compound & space group & functional & result \\
\hline
triclinic K$_{2}$UAs$_{2}$Se$_{6}$ & P-1, no. 2 & r2SCAN+rVV10 & K 3p PDOS per atom integrated over occupied states 6.0; normalized first moment of the occupied K 3p projected density of states about the VBM -13.95 eV; U 6d PDOS per atom integrated over occupied states 2.3; U 5f PDOS per atom integrated over occupied states 2.9; normalized first moment of the occupied U 5f projected density of states about the VBM -0.51 eV; As 4s PDOS per atom integrated over occupied states 1.9 \\
orthorhombic Sc$_{2}$GaAl$_{2}$ & Amm2, no. 38 & r²SCAN & volume per atom 18.4 A^3/atom \\